{"compound": "NbHSe₂", "space_group": "P6₃/mmc, #194", "method": "optB86b-vdW", "volume per atom [Å^3/atom]": 17}
{"compound": "KRuAs", "space_group": "P4/nmm", "method": "anisotropic Eliashberg theory in PBEsol", "anisotropic Eliashberg Tc [K]": 0.0}
{"compound": "PbSn₁₁N₁₆", "space_group": "P-4m2, #115", "system": "temperature: 300, bands: hse06, carriers: electrons, doping: 19", "method": "AMSET (r²SCAN's bands fitted to HSE06's, with spin-orbit coupling)", "ratio of POP to total scattering rate for electrons in the pristine crystal at T = 300 K [%]": 94, "inverse electron lifetime due to polar phonons in the impurity-free crystal at 300 K [per ps]": 5.9, "electrical conductivity at an electron concentration of 10¹⁹ cm⁻³ and 300 K (AMSET) [S/cm]": 1107, "Seebeck coefficient calculated with AMSET at 300 K and an electron concentration of 10¹⁹ cm⁻³ [μV K⁻¹]": -74}
{"compound": "Cs₃InGe₃Cl₁₂", "space_group": "R3m, #160", "method": "r²SCAN+rVV10", "calculated energy gap [eV]": 1.4}
{"compound": "cubic NaTaO3", "space_group": "Pm-3m", "method": "HSE", "calculated energy gap [eV]": 3.8, "experiment": "NaTaO3 (phase not stated): band gap = 4.0 eV (powder, NiO-loaded photocatalyst)"}
{"compound": "CaInSn₂", "space_group": "P4/mmm, #123", "method": "r²SCAN", "volume per atom [Å^3/atom]": 26}
{"compound": "AgCuO₂", "space_group": "C2/m, #12", "method": "r²SCAN", "volumetric mass density [g/cc]": 7.03, "cohesive energy [eV per atom]": 3.59, "density of states at the Fermi energy [per eV per atom]": 0.153}
{"compound": "Cu₂HgTeI₂", "space_group": "Cmc2₁, #36", "method": "r²SCAN+rVV10", "formation energy from the elements [eV per atom]": -0.2}
{"compound": "Lu2MgSe4", "space_group": "Fd-3m", "method": "r²SCAN+rVV10", "formation energy from the elements [eV per atom]": -1.9}
{"compound": "Zn₃WN₄", "space_group": "P-43m, #215", "method": "r²SCAN", "electron density-of-states effective mass [mₑ]": 3.20, "minimum directional electron effective mass [mₑ]": 1.10, "effective electron mass mn* in the direction of largest mass [mₑ]": 1.10, "CB to CB+1 separation ΔE at the CBM k-point [eV]": 0.00, "hole density-of-states effective mass [mₑ]": 2.52, "smallest principal effective mass of holes [mₑ]": 1.13}
{"compound": "Cd₅(BO₃)₃I", "space_group": "Cm, #8", "method": "r²SCAN", "net magnetic moment μ [μB per atom]": 0.0}
{"compound": "Zn₂P₂Se₆ (zinc phosphorus triselenide)", "space_group": "R-3, #148", "system": "start: r²SCAN", "method": "GW (G0W0@r²SCAN)", "calculated energy gap [eV]": 2.5}
{"compound": "Ga₂UO₆", "space_group": "P-31m, #162", "method": "r²SCAN", "volumetric mass density [g/cc]": 7.83, "energy above the convex hull of competing phases [meV atom⁻¹]": 35, "cohesive energy [eV per atom]": 5.69}
{"compound": "Ba₂HgBi", "space_group": "Fm-3m, #225", "method": "PBEsol, Reuss's bound at 300 K", "PBEsol-calculated K_Reuss at 300 K [GPa]": 27.1}
{"compound": "LuInTe", "space_group": "P4/nmm", "method": "r²SCAN+rVV10", "volume per atom [Å^3/atom]": 27}
{"compound": "ScCuAl", "space_group": "P-62m, #189", "method": "r²SCAN", "volumetric mass density [g/cc]": 4.54, "energy above the convex hull of competing phases [meV atom⁻¹]": -32, "cohesive energy [eV per atom]": 4.33, "density of states at the Fermi energy [per eV per atom]": 0.49}